[HSE] an O vacancy with added H near the interface of amorphous HfO2 on amorphous InGa3Zn2O8, 1.4 Å into the amorphous InGa3Zn2O8 from interface 1 (remark: one site in one model; includes a wider rearrangement of the stack; a lower structure may be missing; the passivant doesn't stay bonded at the defect; its depth differs with its charge; not checked against measurements): binding energy (positive if bound) relative to interstitial H 4.9 Å into the amorphous InGa3Zn2O8 (Fermi level at the VBM of amorphous InGa3Zn2O8) = -0.36 eV, binding energy (positive if bound) relative to interstitial H 4.9 Å into the amorphous InGa3Zn2O8 (Fermi level at mid-gap of amorphous InGa3Zn2O8) = -0.36 eV, binding energy (positive if bound) relative to interstitial H 4.9 Å into the amorphous InGa3Zn2O8 (Fermi level at the CBM of amorphous InGa3Zn2O8) = -0.36 eV